formula	symmetry	case	method	remark	result	measured
Y3CF5	P-62m	-	PET-MAD-S 1.6 (machine-learned potential)	-	lowest optical phonon frequency at Γ (imaginary shown as negative) 33.11 cm^-1	-
cubic antiperovskite PbCa3O	-	external pressure of 1 GPa	DFT-PBEsol	-	lowest optical phonon frequency at Γ (imaginary shown as negative) 93.69 cm^-1	-
SnGeTe2	-	free-standing 2D crystal, isotropic in-plane strain of +1%	DFT-PBEsol	-	lowest optical phonon frequency at Γ (imaginary shown as negative) 45.69 cm^-1	-
Sc2YF9	Cmmm	-	PET-MAD-S 1.6 (machine-learned potential)	-	lowest optical phonon frequency at Γ (imaginary shown as negative) -26.43 cm^-1	-
Zr3Ge3N8	R3	-	PET-MAD-S 1.6 (machine-learned potential)	-	lowest optical phonon frequency at Γ (imaginary shown as negative) 90.66 cm^-1	-
BiSbSeTe2	R3m	-	PET-MAD-S 1.6+D3(BJ) (machine-learned potential)	-	lowest optical phonon frequency at Γ (imaginary shown as negative) 40.17 cm^-1	-
Bi3AlO6	R3	-	DFT-PBEsol	-	lowest optical phonon frequency at Γ (imaginary shown as negative) 88.11 cm^-1	-
Sn5C4Ge	R3m	-	PET-MAD-S 1.6 (machine-learned potential)	doubtful: it relaxed to a cell whose proportions differ from the given one's by over 8%	lowest optical phonon frequency at Γ (imaginary shown as negative) 40.46 cm^-1	-
Cu2La	P6/mmm	external pressure of 1 GPa	PET-OMat-S (machine-learned potential)	-	lowest optical phonon frequency at Γ (imaginary shown as negative) 115.0 cm^-1	-
Zn2CuNi	Pmmm	+2.4% equibiaxial strain in (010), other strain components zero	PET-OMat-S (machine-learned potential)	-	lowest optical phonon frequency at Γ (imaginary shown as negative) 121.7 cm^-1	-
GaSc5Y2N8	P4/mmm	-2% isotropic strain within the (001) plane	DFT-PBEsol	-	lowest optical phonon frequency at Γ (imaginary shown as negative) -93.35 cm^-1	-
rutile nickelous fluoride	-	-	CHGNet 0.3.0 (machine-learned potential)	-	lowest optical phonon frequency at Γ (imaginary shown as negative) 65.00 cm^-1	-
Ge3Si3N8	P-6	-	DFT-r2SCAN	-	lowest optical phonon frequency at Γ (imaginary shown as negative) 145.3 cm^-1	-
MoW2TaP4	Cm	-	PET-OMAD-S (machine-learned potential)	-	lowest optical phonon frequency at Γ (imaginary shown as negative) 132.5 cm^-1	-
cubic Ag2O	Pn-3m	-	DFT-r2SCAN	-	lowest optical phonon frequency at Γ (imaginary shown as negative) 45.37 cm^-1	-
PdNi3	Fm-3m	-	PET-OMat-S (machine-learned potential)	-	lowest optical phonon frequency at Γ (imaginary shown as negative) 168.7 cm^-1	-
rock-salt ScS	Fm-3m	-1.5% biaxial strain in the (110) plane	DFT-PBEsol	-	lowest optical phonon frequency at Γ (imaginary shown as negative) 325.7 cm^-1	-
BaHI	P4/nmm	+2.25% shear strain between [100] and [001]	DFT (LDA)	-	lowest optical phonon frequency at Γ (imaginary shown as negative) 64.69 cm^-1; orientationally averaged electronic relative permittivity εr,∞ 5.020; mean long-wavelength refractive index 2.241	-
hafnium(IV) selenide	P21/c	-1% isotropic strain within the (100) plane	DFT-r2SCAN	-	lowest optical phonon frequency at Γ (imaginary shown as negative) 53.56 cm^-1	-
trisodium antimonide	Fm-3m	same cell size and shape as Na3As	DFT-PBEsol	-	lowest optical phonon frequency at Γ (imaginary shown as negative) 120.3 cm^-1	-
Ga2Ca	Fd-3m	-	PET-OMat-S (machine-learned potential)	-	lowest optical phonon frequency at Γ (imaginary shown as negative) 91.47 cm^-1	-
Ge3Si	P3m1	-	GFN1-xTB (tight binding)	-	lowest optical phonon frequency at Γ (imaginary shown as negative) 55.34 cm^-1	-
ZrHfMg2O6	Fm-3m	-	MACE-MPA-0 (machine-learned potential)	-	lowest optical phonon frequency at Γ (imaginary shown as negative) -310.1 cm^-1	-
Ti2CN	P4/mmm	external pressure of 2 GPa	GFN1-xTB (tight binding)	-	lowest optical phonon frequency at Γ (imaginary shown as negative) 228.3 cm^-1	-
hafnium titanate	Pmc21	+0.75% isotropic strain within the (100) plane	DFT-PBEsol	-	lowest optical phonon frequency at Γ (imaginary shown as negative) 31.86 cm^-1; orientationally averaged electronic relative permittivity εr,∞ 3.684; mean long-wavelength refractive index 1.919	HfTiO4 (orthorhombic, Pbcn): refractive index = 2.2 (film, at 550 nm, annealed, XPS Hf:Ti 0.38:0.62)
Al4PAs3	R3m	-	PET-MAD-S 1.6 (machine-learned potential)	-	lowest optical phonon frequency at Γ (imaginary shown as negative) 61.60 cm^-1	-
Li2ZrWO6	P4/m	-	PBE+U	-	lowest optical phonon frequency at Γ (imaginary shown as negative) -259.8 cm^-1	-
nickeline (nickel monoarsenide)	-	+2% equibiaxial strain in (10-10), other strain components zero	DFT-PBEsol	-	lowest optical phonon frequency at Γ (imaginary shown as negative) 100.8 cm^-1	-
CsCl-type nickel monoaluminide	-	+1.6% equibiaxial strain in (111), other strain components zero	DFT-PBEsol	-	lowest optical phonon frequency at Γ (imaginary shown as negative) 276.9 cm^-1	-
ScInCu2O4	P-3m1	same cell size and shape as Cu2InAlO4	MACE-MPA-0 (machine-learned potential)	-	lowest optical phonon frequency at Γ (imaginary shown as negative) 26.15 cm^-1	-
CuAu-ordered InGaP2	P-4m2	external pressure of 1.5 GPa	GFN1-xTB (tight binding)	-	lowest optical phonon frequency at Γ (imaginary shown as negative) 65.30 cm^-1	-
NbHfSiGeO8	I-4m2	-	MACE-MPA-0 (machine-learned potential)	-	lowest optical phonon frequency at Γ (imaginary shown as negative) 134.6 cm^-1	-